First-principles data

## W3Cr5 in Amm2
PBEsol results
mass density: 12.94 g/cm³
E_compound − E_competing phases: 104 meV per atom
total density of states (TDOS) at EF: 0.67 per eV per atom

## dehydroxylated pyrophyllite (Al2Si4O11)
r²SCAN, of the electrons alone, at long wavelengths results
refractive index: 1.539
birefringence: 0.027